{"formula": "4H-SiC", "case": "Ga–Mg defect pair (Ga_Si–Mg_Si), 4H polytype, charge 0, spin 3/2, on the hexagonal site of Si and the quasi-cubic site of Si, about Cs symmetry, nucleus: Si with 4 C at 1.85 to 1.88 Å, 5.02 Å from the atom with the most spin, mean of 2 alike", "xc": "r2SCAN on HSE06 geometries", "remark": "the isotropic part lacks core polarization", "Fermi-contact hyperfine coupling a for silicon-29 [MHz]": 8.81, "A_dip(²⁹Si) (A∥ = A_iso + 2A_dip) [MHz]": -0.31}
{"formula": "diamond cubic Si", "sg": "Fd-3m", "case": "Te on Si's site next to interstitial O, charge +1, spin 1/2, about Cs symmetry, nucleus: Si with 4 Si at 2.35 to 2.36 Å, 5.78 Å from the atom with the most spin, mean of 2 alike", "xc": "r2SCAN on HSE06 geometries", "remark": "probably depends on the cell's size; the isotropic part lacks core polarization", "Fermi-contact hyperfine coupling a for silicon-29 [MHz]": -22.2, "A_dip(²⁹Si) (A∥ = A_iso + 2A_dip) [MHz]": -0.37}